Calculations on COS in R3m, No. 160 with rVV10 yield an average volume per atom of 20 Å^3/atom.